DFT results

An O atom (bonded to 1 In, 1 Ga and 1 Zn; 1.87 Å from the defect) at interstitial H (charge -1; as a hydroxyl; nearest metals Ga at 2.4 Å, Zn at 2.5 Å, Zn at 2.5 Å, Ga at 2.8 Å and In at 3.0 Å) in In-Ga-Zn oxide (amorphous, 1:4:1 metal atomic ratio) was studied in r2SCAN (remark: such values missed their lab check; a learned potential made the glass; it may ionize in a larger cell; metals trap two of the electrons, and in HSE06 such forms are almost never as stable as charge +1), where its ¹⁷O C_Q equals 3.12 MHz and its quadrupolar asymmetry parameter η_Q equals 0.41.
Within r²SCAN-D4//rev-vdW-DF2, solid Ga(BH4)(Me)2 (molecular lattice, space group P212121, primitive-cell Z = 4) (remark: the same calculation in rev-vdW-DF2 missed its lab check on differences between like compounds; melting and decomposition are ignored; this method overstates metal-organics' vapor pressures, on average over tenfold) is found to have a log₁₀(P_sat/Pa) at -75 °C of -0.3, a log₁₀(P_sat/Pa) at -25 °C of 2.8, a log₁₀(P_sat/Pa) at 25 °C of 4.8 and a sublimation point at 1 Torr of 236 K.
an isolated pair of neutral Ar and Sn atoms (lowest electronic state found, spin-unrestricted) was studied in scalar-relativistic r²SCAN, where its excess of α over β electrons at an interatomic distance of 2 Å equals 2, its excess of α over β electrons at an interatomic distance of 2.2 Å equals 2, its excess of α over β electrons at an interatomic distance of 2.4 Å equals 2, its excess of α over β electrons at an interatomic distance of 2.6 Å equals 2, its excess of α over β electrons at an interatomic distance of 2.8 Å equals 2 and its excess of α over β electrons at an interatomic distance of 3 Å equals 2.
N in place of one Rh atom 4.3 Å below the Rh(111) surface (N relaxes off the site) was studied in rev-vdW-DF2, where its height of the nitrogen atom over the uppermost atoms of the pristine surface equals -5.38 Å, its N off-centering distance equals 1.86 Å, its r(N–nearest Rh) equals 1.98 Å, its Bader charge of the nitrogen atom equals -0.77 e and its Δr_max (host atoms) equals 0.10 Å.
Within optB88-vdW//r²SCAN+rVV10, the reaction TiBr4 → TiBr3* + Br* on bare Cu(111) (0.88 nm² cell) (remark: not checked against measurements) is found to have a reaction energy before product desorption, relative to the separated reactants of -1.38 eV.
Within r2SCAN, In2O3 (Ia-3) doped on In sites at an atomic ratio Sc/(Sc + In) = 6.25% (1.9×10²¹ cm⁻³) (periodic array of neutral dopants, site beside 6 O, at the undoped r2SCAN lattice, site symmetry 2) (remark: not checked against measurements; another form is close in energy, and other methods may prefer it) is found to have a relative change in lattice parameter per unit dopant concentration of -0.84 Å^3 and a theoretical strain-induced band-gap shift (dopant lattice strain only) of 0.027 eV.
Within HSE06 on r²SCAN geometries, an In atom (bonded to 6 O; 3.87 Å from the defect) at interstitial H (charge -1; as H on metal; nearest metals Zn at 1.7 Å, Zn at 1.8 Å, In at 2.6 Å, In at 2.9 Å and Ga at 3.0 Å) in In-Ga-Zn oxide (amorphous, 5:1:6 metal atomic ratio) (remark: such values missed their lab check, which had only other elements; a learned potential made the glass; usually not the lowest form at this charge) is found to have a C_Q(¹¹⁵In) of -223 MHz.
The model's 60 Si atoms bonded to four C in the 4H-SiC in a stack of Al2O3 on 4H-SiC(0001) was studied in PBEsol on HSE06 geometries (remark: atoms' shifts narrowly missed their lab check; one small model of the interface; the frozen core made Si's shifts 12% too large in test molecules), where its mean initial-state Si 2p binding-energy shift (relative to the mean line inside the 4H-SiC) equals -0.03 eV, its lowest initial-state Si 2p binding-energy shift (relative to the mean line inside the 4H-SiC) equals -0.37 eV and its highest initial-state Si 2p binding-energy shift (relative to the mean line inside the 4H-SiC) equals 0.18 eV.
Within r²SCAN-D4//ωB97X-D3(BJ), the gas-phase dissociative ionization e⁻ + SiH2Me → SiHMe + H⁺ + 2 e⁻ (remark: not checked against measurements) is found to have a thermochemical threshold at 0 K of 16.74 eV.
the gas-phase dissociative ionization e⁻ + Si(iBu)Cl2 → SiCl2 + iBu⁺ (rearranged) + 2 e⁻ was studied in PBE0-D3(BJ)//ωB97X-D3(BJ) (remark: not checked against measurements), where its thermochemical threshold at 0 K equals 8.51 eV.
Within transition-state theory on optB88-vdW//r²SCAN+rVV10, the reaction Mo(CO)6 → Mo(CO)5* + CO* at a full inhibitor layer of methanethiol (bound by MeSH → CH3S* + ½ H2; 7.8 per nm²) on clean Mo(110) surface (in-plane cell area 1.54 nm², pressure of the gas 10 Pa) (remark: not checked against measurements; from a constrained structure, not a true saddle; with estimated vibrations) is found to have an Arrhenius parameter E_a for the rate constant from the adsorbed state at 250 °C of 1.01 eV, a log k (base 10, k in s⁻¹) for the surface reaction from the adsorbed state at 250 °C of -0.8, a log10 of the reverse rate constant in s⁻¹ at 250 °C of 9.0 and a log10 of the forward rate per site in s⁻¹ at 250 °C, ignoring the reverse reaction of -8.9.
HF_ads → F_ads + H_ads on tetragonal-phase WSi2(112), Si-terminated was studied in r²SCAN+rVV10//rev-vdW-DF2 (remark: the same calculation in rev-vdW-DF2 missed its lab check), where its energy barrier for the surface reaction from the adsorbed initial state equals 0.29 eV and its transition-state energy relative to the gas-phase reactant equals -0.01 eV.